Calculated properties

orthorhombic MoV3C4 (Pmm2, No. 25) by GGA-PBEsol → volume per atom 11 Å^3/atom
trigonal PbGe5Si2 (P3m1, No. 156) by GGA-PBEsol → near-Fermi-level density of states (DOS, window half-width ≈ 0.2 eV) 0.139 states/eV per atom
tetragonal SrMg2Y (P4/mmm, No. 123) by LDA → near-Fermi-level density of states (DOS, window half-width ≈ 0.2 eV) 1.082 states/eV per atom, Fermi-surface average of v_F 2.533 10⁵ m/s
YScInN3 (Imm2), -0.5% biaxial strain in the (001) plane by GGA-PBEsol → strain energy per atom 0.798 meV/atom, mean biaxial stress (tension positive) -1.955 GPa
rhombohedral SnGeBi2Te5 (R3m, No. 160) by vdW-DF3-opt1 → enthalpy of formation -0.2 eV per atom
trigonal GeSi2 (P-3m1, No. 164), at 2 GPa by r²SCAN (remark: doubtful: two programs disagree under PBEsol) → κ_L along the c axis at 300 K 70.33 W m-1 K-1
tetragonal Y2CuIn (P4/mmm, No. 123) by GGA-PBEsol → softest optical mode frequency at q = 0 (negative if unstable) 99.87 cm-1, phonon resistivity ρ_ph perpendicular to c at T = 300 K 50.69 μΩ cm, phonon-induced electrical resistivity in the c direction at 300 K 42.75 μΩ cm, λ_ep 0.454, electron mean free path λ (300 K) 3.551 nm
rhombohedral FrBiCl6 (R-3, No. 148) by SOGGA → bulk modulus 8 GPa
rhombohedral RbAg2YCl6 (R-3, No. 148) by r²SCAN → CBM effective mass 0.52 m₀
tetragonal NbRh2Sn (I4/mmm, No. 139) by optPBE-vdW → volume per atom 17 Å^3/atom
orthorhombic GaAl3P3Sb (Amm2, No. 38) by HSE → enthalpy of formation -0.5 eV per atom
tetragonal Na2CsNbO4 (I-42m, No. 121) by r²SCAN → enthalpy of formation -2.4 eV per atom
Rb2CdF2I2 (I4/mmm) by BEEF-vdW → bulk modulus 15 GPa
In2Ga2AlAs4P (Cm) by MACE-MPA-0+D3(BJ) (machine-learned potential) → Voigt–Reuss–Hill shear modulus 28.36 GPa, Young's modulus E in the Hill approximation 74.81 GPa, maximum zone-centre vibrational frequency of the computational cell 348.6 cm-1, ΔE_mix vs. Imm2 In2Ga2AlP5 and Imm2 In2Ga2AlAs5 2.993 meV/atom, ν_H 0.319, Vickers hardness H_V from an empirical formula 4.282 GPa
trigonal Li6NCl3 (P-3m1, No. 164) by MACE-MPA-0 (machine-learned potential) → bulk modulus 34 GPa
orthorhombic Zr2TiNb6 (Fmmm, No. 69) by HSEsol → volume per atom 18 Å^3/atom
monoclinic Mo3WO12 (Cm, No. 8), +2.4% equibiaxial strain in (001) by HISS → theoretical minimum direct band gap 3.456 eV
hexagonal K2Ag2SeTe (P-6m2, No. 187) by SCAN (remark: doubtful: the gap is so narrow that the bands may be crossed or inverted) → theoretical band gap 0.1 eV
trigonal In4Al2AsSb5 (P3m1, No. 156), -1% equibiaxial strain in (0001) by GGA-PBEsol → strain energy per atom 2.006 meV/atom, mean biaxial stress (tension positive) -1.028 GPa
orthorhombic Rb5LiO6 (Imm2, No. 44) by vdW-DF2 → enthalpy of formation -1.4 eV per atom
orthorhombic Co2HfSi2 (Fmmm, No. 69) by r²SCAN-L → volume per atom 13 Å^3/atom
trigonal Cd2BeSeTe2 (P3m1, No. 156) by revTPSS → enthalpy of formation -0.4 eV per atom
tetragonal CrPt2Pd (P4/mmm, No. 123) by r²SCAN → softest optical mode frequency at q = 0 (negative if unstable) 112.6 cm-1
monoclinic Mg2ZrTiO6 (C2/m, No. 12) by HSE → enthalpy of formation -3.1 eV per atom